Zn2OS(110) surface (I-42d), 7.0 Å thick film by HSE12 => electron affinity 3.56 eV